crystal; case; method; remark; gallium-71 quadrupolar coupling C_Q [MHz]; η_Q
InGaZnO4 in the amorphous state; "Ga atom (bonded to 4 O; 2.42 Å from the defect) at interstitial H (charge -1; as a hydroxyl; nearest metals Zn at 2.1 Å, Ga at 2.4 Å, In at 2.5 Å, Zn at 2.6 Å and Zn at 2.7 Å)"; r2SCAN; "such values missed their lab check; a learned potential made the glass; metals trap two of the electrons, and in HSE06 such forms are almost never as stable as charge +1; includes a lasting rearrangement of the glass"; 12.0; 0.44